First-principles data

Crystal	Symmetry	System	Functional	Remark	Result
Sr₂IrNiO₆(100) slab	#87	8.2 Å thick	HSE06	doubtful: it includes the strain energy of another functional's geometry	surface formation energy 1.43 J/m2
Nb₃Mo₁₃	#221	-	PBEsol	-	electronic DOS in a window of about ±0.4 eV centered on the Fermi energy 0.509 states/eV per atom
Ge6As4SbP	Cm	-	PET-OMat-S+D3(BJ) (machine-learned potential)	-	average volume per atom 22.9 Å^3/atom
Pd₃Au₂In₂	#166	-	LDA	-	electronic DOS in a window of about ±0.4 eV centered on the Fermi energy 0.348 states/eV per atom
ZnInNO	Pmc21	(010) surface, 11.6 Å film	r2SCAN	-	surface formation energy 1.72 J/m2
MgNi₂Ga(110) slab	#123	4.1 Å thick	MACE-MPA-0 (machine-learned potential)	-	surface formation energy 1.09 J/m2
Sr2Zn3Ga5	P-4m2	neutral Zn vacancy (5-fold site), 30-atom cell	PBEsol	-	electronic DOS in a window of about ±0.4 eV centered on the Fermi energy 0.379 states/eV per atom
MgZn₂Al₂(100) slab	#139	11.6 Å thick	r2SCAN	-	WF 4.36 eV